First-principles data

SevenNet-l3i5 (machine-learned potential) run on Lu2B (Fm-3m, cubic) finished: formation energy = -0.05 eV/atom
r2SCAN run on CuAl2Se3Cl (Cm) (remark: doubtful) finished: hole mass (harmonic mean over directions) = 1.008 m_e
PBEsol+DMFT run on V3ZrS5Te3 (P3m1) finished: largest lasting moment of a d shell in the paramagnet = 1.233 μB, largest instantaneous moment of a d shell = 2.112 μB, mass enhancement of the quasiparticles = 2.115
r²SCAN+D3(BJ) run on Bi2Te5 (C2/m, monoclinic) finished: formation energy = -0.06 eV/atom
r2SCAN run on YCo2SiSb (I4mm) finished: density of states within about 0.2 eV of the Fermi level = 0.483 states/eV per atom, spin polarisation near the Fermi level = 3.31 %, largest spin moment on one atom = 0.838 μB
PBEsol run on Zn2Pb2SeSTe2 (Pm, monoclinic) finished: electron effective mass = 0.17 m_e
LAK run on Pd3CuSn2 (P4/mmm) finished: volume = 17.7 Å³/atom
r2SCAN run on Ti4AuIn3 (P4/mmm), on the lattice of Zr4AuIn3 finished: mean distance to the nearest neighbour = 3.058 Å, mean distance from the Ti site to its 12 nearest neighbours = 3.113 Å